DFT results

When D022 VPd₃ in I4/mmm (-2% equibiaxial strain in (001)) is calculated with PBEsol, the net magnetic moment μ is 0.09 μ_B/atom. When Fe₂GaV in Fm3̄m is calculated with PBEsol (remark: without LO-TO splitting), the ω_max(Γ) is 306 cm^-1. We ran r²SCAN on CdZn₅Te₆ in R3m and found that its wavenumber of the lowest-lying optical phonon at the Brillouin zone centre (negative if imaginary) is 23.57 cm^-1, its mean phonon thermal conductivity κph at a temperature of 300 K is 7.186 W/(m K), its phonon thermal conductivity κph in the plane normal to c at 300 K is 8.161 W/(m K), its c-axis κ_lat at 300 K is 5.236 W/(m K) and its mean phonon thermal conductivity κph at 300 K, excluding phonon-isotope scattering is 7.385 W/(m K). We ran r²SCAN on SrMgZn2Ge2 in P-3m1 (-2.4% biaxial strain in the (0001) plane, other dimensions held) and found that its average nearest-neighbour interatomic distance is 2.626 Å, its minimum first-shell distance around Zn is 2.430 Å and its maximum distance from Zn to its first-shell neighbors is 2.430 Å. When Ca₂AgAlTe₄ in I4̄2m is calculated with PBEsol, the enthalpy of formation is -0.77 eV per atom. When Sr₃Sn₂O₇ in Cmmm is calculated with rigid-ion Morse (force field), the wavenumber of the lowest-lying optical phonon at the Brillouin zone centre (negative if imaginary) is -34.48 cm^-1. We ran r²SCAN on HgMg₃Se₃Te in P3m1 (+2.4% equibiaxial strain in (112̄0)) (remark: without LO-TO splitting) and found that its ω_max(Γ) is 287 cm^-1. We ran PBEsol on SrTaNO₂ in Ima2 and found that its wavenumber of the lowest-lying optical phonon at the Brillouin zone centre (negative if imaginary) is -95.10 cm^-1. When SnN₂ in Pa3̄ is calculated with LDA, the wavenumber of the lowest-lying optical phonon at the Brillouin zone centre (negative if imaginary) is 150.4 cm^-1. We ran r²SCAN on Ta₅NbSi₂ in P4̄m2 and found that its near-Fermi-level density of states (DOS, window half-width ≈ 0.4 eV) is 0.892 states/eV per atom and its highest Γ-point phonon frequency of the simulation cell is 267.9 cm^-1. We ran PBEsol on Na₂AuBr in Fm3̄m and found that its direction-averaged hole mass mh (harmonic mean) is 0.310 m₀, its isotropic shear modulus μ (Hill approximation) is 10.35 GPa, its Young's modulus (Voigt–Reuss–Hill average) is 27.23 GPa, its elastic constant C11 is 55.46 GPa and its elastic constant C12 is 9.27 GPa. We ran LC-ωPBE on Cd₃MgS₃Te in R3m and found that its cell volume per atom is 26.1 Å³/atom. When Ag2Cu3Al2 in C2/m (-3% uniaxial strain along [001]) is calculated with HSE06, the near-Fermi-level density of states (DOS, window half-width ≈ 0.2 eV) is 0.247 states/eV per atom, the energy difference ΔE with respect to the unstrained lattice is 2.672 meV/atom and the σ (uniaxial, tension positive) is -0.993 GPa. We ran PET-MAD-S 1.6 (machine-learned potential) on MgHf₃C in Pm3̄m and found that its cell volume per atom is 18.5 Å³/atom. We ran r2SCAN+D3(BJ) on Ti₄Cd₃ in P6/mmm (lattice parameters set to Ti₄In₃ values) and found that its net magnetic moment μ is 0.21 μ_B/atom. We ran PBEsol on HfRh₂Zn in Pmmm and found that its wavenumber of the lowest-lying optical phonon at the Brillouin zone centre (negative if imaginary) is 122.4 cm^-1. We ran HSE06 on NbTiSi₄ in C2/m (remark: without LO-TO splitting) and found that its ω_max(Γ) is 350 cm^-1. We ran r²SCAN on silver aluminum disulfide in P3m1 (+0.5% equibiaxial strain in (101̄0)) and found that its wavenumber of the lowest-lying optical phonon at the Brillouin zone centre (negative if imaginary) is 30.90 cm^-1. We ran HSEsol on wurtzite beryllium monosulfide in P6₃mc (P = 1.5 GPa) and found that its wavenumber of the lowest-lying optical phonon at the Brillouin zone centre (negative if imaginary) is 162.6 cm^-1. We ran PET-OMat-S (machine-learned potential) on Mg₃Si₂ in P4/mbm and found that its cell volume per atom is 19.2 Å³/atom. When B₅P₃BiSb in R3m is calculated with PET-OMat-S (machine-learned potential), the wavenumber of the lowest-lying optical phonon at the Brillouin zone centre (negative if imaginary) is 65.38 cm^-1. We ran PET-MAD-S 1.6 (machine-learned potential) on AgInSiSe₄ in I4̄ and found that its enthalpy of formation is -0.54 eV per atom. We ran MACE-MPA-0 (machine-learned potential) on Cs₂MgH₄ in I4/mmm (-2.4% equibiaxial strain in (100)) and found that its energy difference ΔE with respect to the unstrained lattice is 3.341 meV/atom and its mean biaxial stress (tension positive) is -1.199 GPa. When WTiSn2S8 in C2/m is calculated with r2SCAN+D3(BJ)-ATM, the cell volume per atom is 22.0 Å³/atom.